DFT results

When the conversion of adsorbed WF6 and adsorbed silicon into adsorbed WF5 and adsorbed SiF on W(110) is calculated with harmonic transition-state theory on RPBE//rev-vdW-DF2 (remark: an adsorbed state has a lower form, perhaps behind a barrier), the log10 of the forward rate constant in s⁻¹ (200 °C, per site at unit coverages) is 6.3, the log10 of the forward rate constant in s⁻¹ (300 °C, per site at unit coverages) is 7.5 and the log10 of the forward rate constant in s⁻¹ (400 °C, per site at unit coverages) is 8.3.